[optB86b-vdW] ZrSc5Ru8In2 (P2/m) (remark: doubtful: it includes the strain energy of another functional's geometry): energy of formation = -0.44 eV per atom
[vdW-DF-cx] orthorhombic AgZn₂GaO₄ (No. 40) (remark: doubtful: it includes the strain energy of another functional's geometry): energy of formation = -1.33 eV per atom
[MACE-MPA-0 (machine-learned potential)] Mg4GaPb (Fd-3m): energy of formation = -0.08 eV per atom
[PET-OMat-S (machine-learned potential)] orthorhombic WMn₂AlB₄ (No. 47): energy of formation = -0.36 eV per atom
[optB88-vdW] tetragonal MgV₄Co₅ (No. 123) (remark: doubtful: it includes the strain energy of another functional's geometry): energy of formation = -0.13 eV per atom
[GGA-PBEsol] tetragonal CuAl₂NSe₂ (No. 119): energy of formation = -0.69 eV per atom
[LDA] monoclinic Mn₃Ni₂IrSi₆ (No. 12) (remark: doubtful: it includes the strain energy of another functional's geometry): energy of formation = -0.47 eV per atom
[r²SCAN] monoclinic AgCuInTe₃ (No. 8): energy of formation = -0.26 eV per atom
[GGA-PBEsol] rhombohedral Sn₂Zn₃Se₃Te₂ (No. 166): energy of formation = -0.32 eV per atom
[LDA] tetragonal La₂InO₂ (No. 139) (remark: doubtful: it relaxed to a cell whose proportions differ from the given one's by over 8%): energy of formation = -2.60 eV per atom
[vdW-DF3-opt1] trigonal NbWMoSe₆ (No. 156): energy of formation = -0.71 eV per atom
[PET-MAD-S 1.6+D3(BJ) (machine-learned potential)] orthorhombic CBr₃F (No. 62): energy of formation = -0.50 eV per atom
[LDA] cubic FePtPdCu (No. 216) (remark: doubtful: it includes the strain energy of another functional's geometry): energy of formation = -0.05 eV per atom
[MACE-MPA-0 (machine-learned potential)] Rb2Al2As2O (C2/m): energy of formation = -1.11 eV per atom
[r²SCAN] orthorhombic TiNbGe₂Si₂ (No. 22): energy of formation = -0.42 eV per atom
[GAM] trigonal BaScP₂O₈ (No. 164): energy of formation = -2.48 eV per atom
[LDA] triclinic C₄H₅N₃Te (No. 2) (remark: doubtful: it includes the strain energy of another functional's geometry): energy of formation = -0.01 eV per atom
[HSE] MgCu2SnS4 (P-42m): energy of formation = -0.72 eV per atom
[r²SCAN] hexagonal Hf₃GaC₂ (No. 194): energy of formation = -1.02 eV per atom
[GGA-PBEsol] monoclinic LiSb₃O₈ (No. 14): energy of formation = -1.52 eV per atom
[WC] hexagonal RbLa₂TlSe₄ (No. 187) (remark: doubtful: it includes the strain energy of another functional's geometry): energy of formation = -1.68 eV per atom
[r²SCAN+rVV10] tetragonal Ca₂MoO₄ (No. 139) (remark: doubtful: it includes the strain energy of another functional's geometry): energy of formation = -2.77 eV per atom
[GGA-PBEsol] tetragonal LaV₂B₂ (No. 139): energy of formation = -0.13 eV per atom
[HSE] triclinic Zn₂In₂GaGe (No. 2), P-1 order with 33% unlike pairs (remark: doubtful: it includes the strain energy of another functional's geometry): energy of formation = 0.11 eV per atom
[SevenNet-0 (machine-learned potential)] trigonal WMo₂VSe₈ (No. 156) (remark: doubtful: it includes the strain energy of another functional's geometry): energy of formation = -0.68 eV per atom
[GGA-PBEsol] MgIn2SnN4 (Pmm2): energy of formation = -0.09 eV per atom
[rev-vdW-DF2] monoclinic N₂Se₃O₂ (No. 15): energy of formation = 0.19 eV per atom
[r²SCAN] rhombohedral Nb₂Co₃Zn₂ (No. 166), spins ferromagnetic: energy of formation = -0.08 eV per atom
[PET-MAD-S 1.6 (machine-learned potential)] rhombohedral ZnSnCl₆ (No. 148): energy of formation = -1.14 eV per atom
[r²SCAN+rVV10] monoclinic Ge₄H₈N₂S₂ (No. 15): energy of formation = 0.05 eV per atom
[r²SCAN] tetragonal Ta₂MnIn (No. 123): energy of formation = 0.10 eV per atom
[PET-OMat-S (machine-learned potential)] Pu2Fe (P-62m): energy of formation = 0.00 eV per atom